First-principles data

Au3PSe4 in Pmn21, #31 by PBE0 => calculated E_gap 1.84 eV
Pu2InSi in P4/mmm, #123 by HSE (remark: not the ground state; doubtful: it relaxed to a cell whose proportions differ from the given one's by over 8%) => calculated E_gap 0.00 eV
Na2H4InO4I in P4/nmm, #129 by evGW0@PBEsol => calculated E_gap 5.66 eV
NiMoO4 in Cmcm, spins parallel by r²SCAN => calculated E_gap 1.93 eV [measured: NiMoO4 (C2/m): optical gap = 2.81 eV (powder, UV-Vis diffuse reflectance)]